{"compound": "Al5GaP6", "space_group": "Cm", "system": "neutral Al vacancy (site 1 of 5), 36-atom simulation cell", "method": "PBE", "remark": "doubtful: the moment doesn't fit the electron count, so bands are partly filled on this k-mesh", "net spin magnetisation per cell [μ_B]": 1.222, "largest on-site spin moment [μ_B]": 0.257}
{"compound": "CrCuS2", "space_group": "R3m", "system": "Co dopant on a Cr site, doped with 14.3% cobalt and biaxially strained by +3% in the (0001) plane", "method": "PBEsol", "net spin magnetisation per cell [μ_B]": 18, "largest on-site spin moment [μ_B]": 2.835}